[r2SCAN+D4] C2H9N4O4P in Cc (remark: doubtful): hole effective mass (harmonic mean over directions) = 5.347 m0
[DFT-PBEsol] Be2Si2NAs3 in C2, no. 5: hole effective mass (harmonic mean over directions) = 0.448 m0, median optical transition energy E_med = 4.275 eV
[SCAN+rVV10] C2H6Mg in P2_1/c, no. 14, keeping the C2H6Zn lattice: hole effective mass (harmonic mean over directions) = 1.987 m0
[DFT (r2SCAN)] CdHg2Zn2Te5 in R3m, no. 160: hole effective mass (harmonic mean over directions) = 0.131 m0
[DFT-PBEsol] Na2PbBr4 in C2/m, no. 12: hole effective mass (harmonic mean over directions) = 0.702 m0
[TM] BeCu2GeS4 in Aem2, no. 39 (remark: doubtful): hole effective mass (harmonic mean over directions) = 0.950 m0
[DFT-PBEsol] Ca4SnSiO8 in Cmmm, no. 65 (remark: doubtful): hole effective mass (harmonic mean over directions) = 1.338 m0
[DFT (LDA)] C12H36Cl12O6S6Tc3 in P-1 (remark: doubtful): hole effective mass (harmonic mean over directions) = 6.438 m0
[DFT (r2SCAN)] MgZn5Se2Te4 in P3m1, no. 156, -2.4% (0001) biaxial strain: hole effective mass (harmonic mean over directions) = 0.351 m0, strain energy = 10.42 meV atom⁻¹, average in-plane stress (σ_xx + σ_yy)/2 (tensile > 0) = -2.661 GPa
[DFT (LDA)] CH6F6N3As in R-3m, no. 166 (remark: doubtful): hole effective mass (harmonic mean over directions) = 6.118 m0
[DFT (r2SCAN)] Sc2GeSe4 in C2/m: hole effective mass (harmonic mean over directions) = 0.752 m0
[hybrid DFT (HSE06)] La2SiO5 in C2/c, no. 15, +3% (001) biaxial strain (remark: doubtful): hole effective mass (harmonic mean over directions) = 2.124 m0
[BEEF-vdW] NaHTe in P4/nmm, no. 129 (remark: doubtful: it relaxed to a cell whose proportions differ from the given one's by over 8%): hole effective mass (harmonic mean over directions) = 1.075 m0, G_H = 3.13 GPa, Hill Young's modulus E_H = 7.89 GPa, elastic modulus C11 = 20.14 GPa, elastic modulus C12 = 4.28 GPa
[hybrid DFT (HSE06)] Li2GeTe3 in P1, no. 1: hole effective mass (harmonic mean over directions) = 0.823 m0
[DFT (LDA)] C6F4S4 in P21/c: hole effective mass (harmonic mean over directions) = 2.014 m0
[MGGAC] Sr2S3 in P-1, no. 2 (remark: doubtful): hole effective mass (harmonic mean over directions) = 1.111 m0